Computed values

trigonal HfAs2S2 (space group P-3m1); Boltzmann equation in r2SCAN+rVV10 (remark: without scattering by electrons); κL,max/κL,min (r2SCAN+vdW, 300 K): 22.9; lattice contribution to the thermal conductivity along the least conducting axis at room temperature, calculated by solving the BTE with the r²SCAN functional: 1.39 W/mK; BTE-calculated mean phonon thermal conductivity κph at room temperature using the r²SCAN functional: 21.61 W/mK